Simulation summary

* BaAuSi (space group P213): r2SCAN meta-GGA states at Fermi level with spin-orbit coupling 0.35 per eV per atom
* CeRhPb (space group No. 189): r2SCAN meta-GGA states at Fermi level with spin-orbit coupling 1.70 per eV per atom
* YbRhCu (space group No. 74): r2SCAN meta-GGA states at Fermi level with spin-orbit coupling 2.26 per eV per atom
* IrNb$_3$S$_8$ (space group No. 12): r2SCAN+rVV10 states at Fermi level with spin-orbit coupling 0.26 per eV per atom, cohesive energy with spin-orbit coupling 5.25 eV/atom
* Nb$_2$Pd$_3$Pt$_4$ (space group No. 12): r2SCAN meta-GGA states at Fermi level with spin-orbit coupling 0.56 per eV per atom
* Sr$_2$Au$_2$Sn (space group No. 71): r2SCAN meta-GGA states at Fermi level with spin-orbit coupling 0.26 per eV per atom
* HfPdGa (space group P-62c): r2SCAN meta-GGA states at Fermi level with spin-orbit coupling 0.34 per eV per atom
* PdAu2Bi (space group Pmmn): r2SCAN meta-GGA states at Fermi level with spin-orbit coupling 0.32 per eV per atom
* Mg$_2$VPt$_9$ (space group No. 123): r2SCAN meta-GGA states at Fermi level with spin-orbit coupling 0.87 per eV per atom, cohesive energy with spin-orbit coupling 5.12 eV/atom
* BaPtAuBiSb (space group No. 11): r2SCAN+rVV10 states at Fermi level with spin-orbit coupling 0.27 per eV per atom
* La$_3$Pt$_7$Ag$_2$ (space group No. 166): r2SCAN meta-GGA states at Fermi level with spin-orbit coupling 0.60 per eV per atom
* CaRuSb (space group No. 129): r2SCAN meta-GGA states at Fermi level with spin-orbit coupling 0.64 per eV per atom
* Ti$_3$Co$_2$Au$_3$ (space group No. 189): r2SCAN meta-GGA states at Fermi level with spin-orbit coupling 0.58 per eV per atom
* Y$_4$GaI$_5$ (space group No. 12): r2SCAN+rVV10 states at Fermi level with spin-orbit coupling 0.46 per eV per atom
* La$_4$BiSb$_2$P (space group No. 10): r2SCAN+rVV10 states at Fermi level with spin-orbit coupling 0.09 per eV per atom
* Ba6Bi2ON (space group Fm-3m): r2SCAN+rVV10 states at Fermi level with spin-orbit coupling 0.35 per eV per atom